{"formula": "one CO2 molecule on free-standing monolayer h-BN with a triangular nine-atom hole (six B and three N) whose 9 rim atoms each carry one H", "xc": "r²SCAN+rVV10", "remark": "r2SCAN+rVV10 missed its lab check on the few such cases measured; only a gas that has settled in a well meets a barrier", "permeation transition-state energy relative to the gas phase [eV]": -0.10}
{"formula": "one He atom on free-standing monolayer h-BN with a six-atom hole (one ring) whose 6 rim atoms each carry one H", "xc": "HSE06-D3(BJ) on r²SCAN+rVV10 geometries", "remark": "r2SCAN+rVV10 missed its lab check on the few such cases measured; partly strain, at r2SCAN+rVV10's lattice constant", "permeation transition-state energy relative to the gas phase [eV]": 0.51, "permeation barrier height E(TS) − E(physisorbed) [eV]": 0.52}
{"formula": "one He atom on free-standing pristine monolayer 1T-PtSe2", "xc": "RPBE-D3(0) on r²SCAN+rVV10 geometries", "remark": "r2SCAN+rVV10 missed its lab check on the few such cases measured; bonds of the sheet break open; partly strain, at r2SCAN+rVV10's lattice constant", "permeation transition-state energy relative to the gas phase [eV]": 4.13, "permeation barrier height E(TS) − E(physisorbed) [eV]": 4.15}
{"formula": "one He atom on free-standing pristine monolayer 1T-HfS2", "xc": "rev-vdW-DF2 on r²SCAN+rVV10 geometries", "remark": "r2SCAN+rVV10 missed its lab check on the few such cases measured; bonds of the sheet break open; partly strain, at r2SCAN+rVV10's lattice constant", "permeation transition-state energy relative to the gas phase [eV]": 3.31, "permeation barrier height E(TS) − E(physisorbed) [eV]": 3.33}